crystal	symmetry	case	functional	result
trigonal LiPdIrF$_6$	P-31c	193Ir nuclear gamma resonance (NGR) spectrum	r2SCAN	iridium isomer shift referenced to metallic iridium -2.93 mm/s
monoclinic Fe$_2$Ni$_6$Ir	C2/m	193Ir nuclear gamma resonance (NGR) spectrum	r2SCAN	iridium isomer shift referenced to metallic iridium 0.82 mm/s
hexagonal IrB	P6$_3$/mmc	193Ir nuclear gamma resonance (NGR) spectrum	r2SCAN	iridium isomer shift referenced to metallic iridium -0.79 mm/s
tetragonal La$_2$IrPt$_3$Al$_4$	P-4m2	193Ir nuclear gamma resonance (NGR) spectrum	r2SCAN	iridium isomer shift referenced to metallic iridium 0.31 mm/s
rhombohedral ordered Sc$_2$Mg$_{0.5}$Zn$_{0.5}$Ir	R-3m	193Ir nuclear gamma resonance (NGR) spectrum	r2SCAN	iridium isomer shift referenced to metallic iridium 1.73 mm/s
VIrZn2	F-43m	193Ir Mössbauer spectrum	r2SCAN	iridium isomer shift referenced to metallic iridium 1.01 mm/s; Ir quadrupole splitting 0.00 mm/s
MgNi14Ir	Amm2	193Ir Mössbauer spectrum	r2SCAN	iridium isomer shift referenced to metallic iridium 1.19 mm/s
triclinic Ti$_6$IrN	P-1	193Ir nuclear gamma resonance (NGR) spectrum	r2SCAN	iridium isomer shift referenced to metallic iridium 2.18 mm/s
rhombohedral Ir$_2$PdSn$_4$	R-3m	193Ir nuclear gamma resonance (NGR) spectrum	r2SCAN	iridium isomer shift referenced to metallic iridium 0.03 mm/s
tetragonal Mg$_2$IrAg	P4/mmm	193Ir nuclear gamma resonance (NGR) spectrum	r2SCAN	iridium isomer shift referenced to metallic iridium -0.24 mm/s
trigonal IrTlPbH$_6$	P3m1	193Ir nuclear gamma resonance (NGR) spectrum	r2SCAN	iridium isomer shift referenced to metallic iridium 0.48 mm/s
monoclinic Sr$_2$Ni$_2$Ir	C2/c	193Ir nuclear gamma resonance (NGR) spectrum	r2SCAN	iridium isomer shift referenced to metallic iridium 1.81 mm/s
cubic MoMnIrSi	F-43m	193Ir nuclear gamma resonance (NGR) spectrum	r2SCAN	iridium isomer shift referenced to metallic iridium -0.13 mm/s; Ir quadrupole splitting 0.00 mm/s
trigonal RhIrAsO$_6$	P-31c	193Ir nuclear gamma resonance (NGR) spectrum	r2SCAN	iridium isomer shift referenced to metallic iridium -0.86 mm/s
BaSr3Ir	Pmn21	193Ir Mössbauer spectrum	r2SCAN+rVV10	iridium isomer shift referenced to metallic iridium 2.88 mm/s
orthorhombic LaNiIrAl$_5$	Imm2	193Ir nuclear gamma resonance (NGR) spectrum	r2SCAN	iridium isomer shift referenced to metallic iridium 1.18 mm/s